WC run on La2PAs (No. 123) finished: calculated electronic band gap = 0.0 eV
DFT-r2SCAN run on Zr2Pt2GaSb (No. 43), Pb_Sb center, substituted fraction x = 1/4 finished: lattice parameter along the a axis = 8.932 Å, b lattice parameter = 8.899 Å, unit cell dimension c = 12.61 Å, avg. dopant–NN distance (4 neighbors) = 2.803 Å, change in average atomic volume = 0.708 %
DFT-r2SCAN run on Sr4Ag3AuBi4 (No. 215) finished: ΔEf = -0.7 eV/atom
DFT-HSE06 run on LiCa2Y3S6 (No. 12) finished: density of states within about 0.4 eV of the Fermi energy = 0.261 states/eV per atom, Voigt–Reuss–Hill shear modulus = 46.37 GPa, Hill-averaged Young's modulus = 113.9 GPa, highest zone-center phonon frequency of the computed cell = 299.5 cm-1, CaYS2–LiYS2 mixing energy (R-3m endmembers as reference) = -2.755 meV atom⁻¹, Poisson's ratio (Voigt–Reuss–Hill average) = 0.228
SevenNet-0 (machine-learned potential) run on Fe3Al2Ge (10-10) (No. 194), 8.4 Å thin film finished: surface formation energy = 1.8 J/m^2
DFT-r2SCAN run on Sr3GeO5 (P-43m), neutral Sr vacancy, 36-atom cell finished: total spin magnetic moment of the cell = 2 Bohr magnetons, largest atomic spin magnetic moment = 0.891 Bohr magnetons
r²SCAN+rVV10 run on Ta3Ga2N (001) (No. 213), 3.5 Å thin film finished: calculated electronic band gap = 0.0 eV
PET-OMat-S (machine-learned potential) run on HfZr2AlC (Cmc21) finished: volume = 18 Å^3/atom
DFT-r2SCAN run on CuAu-ordered CuInS2 (P-4m2), Mo substituting for In, 1 in 8 finished: total spin magnetic moment of the cell = 1 Bohr magnetons, largest atomic spin magnetic moment = 0.694 Bohr magnetons
DFT (LDA) run on W3Mo13 (No. 38), V_Mo^× center (site 3 of 7), Mo-rich environment, 32 atoms per supercell (remark: doubtful: it includes the strain energy of another functional's geometry) finished: energy of formation = 3.4 eV
DFT-r2SCAN run on Y8CSe3S4 (No. 166), Y_i^× center, supercell of 32 atoms finished: maximum atomic displacement in the host lattice = 1.050 Å
PBEsol+SOC run on Ta2WMn (P4/mmm), (110) surface, 4.4 Å film finished: E_vac − EF = 4.6 eV
DFT-r2SCAN run on Sr3CaSn4O12 (Pm), neutral O vacancy (site 3 of 8), 40-atom cell, from the pure elements finished: energy of formation = 4.7 eV
PET-OMat-S (machine-learned potential) run on SrAg2GaSn (No. 107), V_Sr^× center, 25-atom cell, chemical potentials of the pure elements finished: energy of formation = 2.8 eV
r²SCAN+SOC run on TiTaNb (P3m1), neutral Ta vacancy, 27-atom cell, from the pure elements (remark: doubtful: it includes the strain energy of another functional's geometry) finished: energy of formation = 2.5 eV
DFT-HSE06 run on Ni3Sn2 (C2/m) finished: density of states within about 0.4 eV of the Fermi energy = 0.396 states/eV per atom
SevenNet-0 (machine-learned potential) run on TiPtSO3 (No. 8) finished: highest zone-center phonon frequency of the computed cell = 679.7 cm-1
DFT-HSE06 run on Y8NSe3S3 (No. 166), Y_i^× center, 30-atom cell, chemical potentials of the pure elements (remark: doubtful: it includes the strain energy of another functional's geometry) finished: energy of formation = 3.2 eV
DFT-PBEsol run on Cs2PbZn2S4 (No. 12) finished: isotropic aggregate VS = 1.900 km s⁻¹, Debye characteristic temperature from elastic data = 210.1 K
DFT (LDA) run on Si7C3Ge4 (P1), Ga substituting for Si (site 6 of 7), 1 in 14 (remark: doubtful: it includes the strain energy of another functional's geometry) finished: substitution energy E_sub = -0.1 eV
DFT-HSE06 run on TaGa2Al (100) (No. 139), 7.6 Å thin film finished: calculated electronic band gap = 0.0 eV
rVV10 run on HfSn2Pt2S10 (P3m1), Ga substituting for Sn (site 1 of 2), 1 in 6 finished: substitution energy E_sub = 0.3 eV
DFT-HSE06 run on Cu, Rh_Cu center, substituted fraction x = 1/27 (remark: doubtful: it includes the strain energy of another functional's geometry) finished: substitution energy E_sub = -0.4 eV
DD-PBE0 run on Tl2MoO4 (No. 5), Pb_Tl center (6-fold site), substituted fraction x = 1/8 finished: calculated width of the largest electronic gap close to EF = 3.082 eV, calculated occupied-unoccupied gap = 1.231 eV, total spin magnetic moment of the cell = 1 Bohr magnetons, largest atomic spin magnetic moment = 0.152 Bohr magnetons
DFT-r2SCAN run on Fe2Al (100) (No. 139), 7.2 Å thin film finished: density of states within about 0.2 eV of the Fermi energy = 0.456 states/eV per atom, spin polarization P close to the Fermi level = -22.63 %, largest atomic spin magnetic moment = 2.958 Bohr magnetons
DFT-r2SCAN run on Li2HgSiSe4 (100) (No. 121), 5.7 Å thin film finished: electron affinity (EA) = 4.0 eV
BEEF-vdW run on IrPt3 (No. 221), Ir_Pt^× center, supercell of 32 atoms finished: density of states within about 0.4 eV of the Fermi energy = 1.426 states/eV per atom
DFT-HSE06 run on ScHf2N3 (P-3m1) finished: density of states within about 0.4 eV of the Fermi energy = 0.227 states/eV per atom
AM05 run on LaAg2Al2 (No. 139), Pb_Ag center, substituted fraction x = 1/10 finished: density of states within about 0.4 eV of the Fermi energy = 0.541 states/eV per atom
DFT-PBEsol run on Mg2NbPd3 (No. 123) finished: density of states within about 0.2 eV of the Fermi energy = 0.417 states/eV per atom, Voigt–Reuss–Hill shear modulus = 59.50 GPa, Hill-averaged Young's modulus = 155.1 GPa, C11 = 223.1 GPa, C12 = 71.37 GPa, C13 = 110.1 GPa
DFT-r2SCAN run on Rh3Pt7, thin (100)-oriented layer, ≈14-Å-thick layer, film plane {110} in the underlying cubic frame, outermost Pt exchanged for Au finished: density of states within about 0.2 eV of the Fermi energy = 1.643 states/eV per atom
optB88-vdW run on W2C (P-31m), Sb substituting for W, 1 in 18 finished: density of states within about 0.4 eV of the Fermi energy = 0.521 states/eV per atom